Calculated properties

Within r2SCAN+rVV10, a (100) slab of Sr4PbSe5 (space group I4/m, No. 87) (19.6 Å film) is found to have an ionization energy of 4.5 eV.